DFT results

rev-vdW-DF2//r2SCAN+rVV10 run on bare W(110), HfCl4 adsorbed on a full inhibitor layer of iodoethane (bound by EtI → C2H4* + I* + ½ H2; 2.7 per nm²), 1.48 nm² cell (remark: not checked against measurements) finished: molecular adsorption energy (negative if bound) = -0.46 eV
r2SCAN ΔSCF on r2SCAN+rVV10 geometries run on clean RuAl(110), Cl atom (in Cl3Nb; bonded to Nb; Cl-Nb 2.31 Å) of reacted NbCl5 (split into Cl3Nb (on Al and Ru) and 2 × Cl (on Al and Ru)), adsorbed at a surface density of 1.00 × 10¹⁴ per cm² (remark: not checked against measurements; other products may be lower) finished: Cl 2p3/2 binding energy plus the adsorbate-free surface's work function, minus the mean 2p3/2 binding energy of the inequivalent Cl atoms bonded to Nb in gaseous NbCl5 = -2.79 eV, initial-state part of the Cl 2p3/2 shift (relative to Cl bonded to Nb in gaseous NbCl5, the mean over its unlike such atoms, after adding the adsorbate-free surface's work function) = -0.87 eV, final-state (screening) part of the Cl 2p3/2 shift (relative to Cl bonded to Nb in gaseous NbCl5, the mean over its unlike such atoms, after adding the adsorbate-free surface's work function) = -1.92 eV
HSE06 on r2SCAN geometries run on a-InGaZnO4 (low density, 5.24 g/cc), O atom (bonded to 1 In, 1 Ga and 1 Zn; 3.78 Å from the defect) at interstitial H (charge +1; as a hydroxyl; nearest metals Zn at 2.7 Å, Zn at 2.7 Å, Zn at 2.7 Å, Zn at 3.5 Å and In at 3.8 Å) (remark: such values missed their lab check; a learned potential made the glass) finished: C_Q(¹⁷O) = 4.92 MHz
DFT-PBEsol run on layered hexagonal GaN co-doped with 25 cat% Zn and 25 cat% Ti, held flat, fully relaxed Ga24Zn12Ti12N48 supercell, one special quasi-random structure (remark: not checked against measurements) finished: lattice constant a = 3.370 angstrom, cell length c = 4.555 angstrom